| crystal | space group | method | result |
|---|---|---|---|
| CaCuAs | P63/mmc | r²SCAN+rVV10 | mass per unit volume 5.05 g/cm3; E$_{hull}$ (compound itself excluded from the hull) -86 meV per atom; cohesive energy per atom 4.08 eV per atom |
| trigonal W-Al compound W$_7$Al$_2$ | #164 | r²SCAN | mass per unit volume 15.82 g/cm3; E$_{hull}$ (compound itself excluded from the hull) 126 meV per atom; cohesive energy per atom 6.94 eV per atom; Fermi-level density of states 0.65 per eV per atom |